First-principles data

Task: estimate the r2SCAN+rVV10 result for HfSnTe4 (Pmn21).
Answer: volume 33.8 Å^3/atom